crystal, space group, method, result
ZrMoO4, I41/amd, r2SCAN+U, density 6.60 g/cm³; energy above competing phases 46 meV/atom
SrHfZr₂N₄, R3m, r2SCAN meta-GGA, density 8.00 g/cm³; energy above competing phases 19 meV/atom; cohesive energy 6.60 eV/atom; states at Fermi level 0.21 per eV per atom
Tm₂NiAs₂, P6₃/mmc, r2SCAN meta-GGA, density 9.23 g/cm³; energy above competing phases 28 meV/atom; states at Fermi level 0.21 per eV per atom
MgCd₂Zn₂S₅, I4̄m2, r2SCAN meta-GGA, density 4.00 g/cm³; energy above competing phases 25 meV/atom; cohesive energy 3.18 eV/atom